According to rev-vdW-DF2//r2SCAN+rVV10, the reaction Si-H* + Ge2H6 → Si-GeH2(GeH3)* + H2 on Si(100)-(2×1) with H-Si-Si-H surface dimers (one H per dimer atom) (1.18 nm² cell) (remark: not checked against measurements) has a reaction energy (from the separated reactants to the separated products, with the product in its lowest form found) of -0.49 eV.
At the optB88-vdW//rev-vdW-DF2 level, *CH₂CHCC → *CHCHCC + *H on the Al/Rh-terminated RhAl(110) facet (remark: not checked against measurements) shows an energy of reaction with all species adsorbed separately of 0.10 eV.